stannite-type Cu2ZnGeTe4(110) surface, ZnGeTe2-terminated, with Cu2Te2 beneath and, on the other side, Cu2Te2-terminated, with ZnGeTe2 beneath | r2SCAN+rVV10 | averaged surface energy E_surf 0.54 J/m2 | mean direction-averaged surface stress (tensile positive) 0.7 N/m
Ca4YS5 in I4/mmm, (101) surface, ending in half a plane of S over Ca, S, Ca, S and Y | DFT (r2SCAN) | tensile surface stress τ averaged over in-plane directions 0.5 N/m